compound, case, method, remark, ¹⁷O quadrupolar coupling constant C_Q [MHz]
a-InGaZnO4 model prepared by cooling at 3 K/ps, "O atom (bonded to 1 In and 2 Ga; 2.32 Å from the defect) at an O vacancy (charge +2; the missing O was bonded to 2 In, 1 Ga and 1 Zn; nearest metals In at 2.3 Å, Zn at 2.4 Å, In at 2.4 Å, Ga at 2.7 Å and Zn at 3.2 Å)", LAK on r2SCAN geometries, such values missed their lab check; a learned potential made the glass, 5.19